At the PBE+D3(BJ) level, Ga2SeS (P-6m2) shows a lattice parameter a of 3.696 Å, a lattice parameter c of 15.67 Å, a volumetric mass density of 4.486 g/cm^3 and an average distance from each atom to its closest neighbor of 2.417 Å.